compound & space group & system & functional & remark & work function Φ [eV] \\
\hline
RuNiSi & - & (001)-oriented film, approximately 10 Å thick, indexed in the ordered unit cell, with Pd on the outermost Ni sites & r²SCAN & - & 4.59 \\
Sc3Ir2Sn & P4/mmm & (110) surface, 8.8 Å film & r²SCAN+D3(BJ)-ATM & - & 3.89 \\
(110) Ti₃Al₇ surface & #12 & 3.7 Å thick film & PBEsol & - & 4.23 \\
Ta₃Al & - & (010)-oriented film, thickness: approx. 10 Å, indexing: ordered cell & PBEsol & - & 4.51 \\
(101) MgHf₂Ir₃ surface & #123 & 9.0 Å thick film & HSE06 & - & 3.57 \\
(010) Ta₂Ni₂GeSi surface & #26 & 21.2 Å thick film & MS-B86bl & - & 4.16 \\
(112̄0) ZrFeSb surface & #186 & 4.3 Å thick film & HSE06 & doubtful & 4.02 \\
PtCu3 & Pm-3m & (111) surface, 8.5 Å film & PBEsol & - & 5.10 \\
TiMoC & - & (11-20) film, about 8 Å thick & r²SCAN & - & 3.33 \\
(100) PtPd₆Au₂ surface & #12 & 16.7 Å thick film & LDA & - & 5.25 \\
(101) Fe₄CoAl surface & #123 & 10.7 Å thick film & BEEF-vdW & - & 4.29 \\
(110) Zr₂CrZn surface & #123 & 6.9 Å thick film & r²SCAN+rVV10 & - & 4.28 \\
MgScHf & - & (100)-oriented film, with a thickness of about 8 Å & HSE12+SOC & - & 3.25 \\
(112̄0) HfTiPd₄Al₂ surface & #187 & 8.4 Å thick film & PBEsol & - & 4.53 \\
(110) MgLa₂Zn surface & #225 & 8.0 Å thick film & r²SCAN+D3(BJ)-ATM & - & 3.25 \\
(100) Ti₃Ge₂ surface & #127 & 10.1 Å thick film & WC & - & 3.55 \\